Computed values

Task: estimate the MS2 result for VHfB4 in Immm, No. 71 (remark: doubtful: it includes the strain energy of another functional's geometry).
Answer: alloy formation enthalpy from the P6/mmm parent compounds HfB2 and VB2 68.50 meV/atom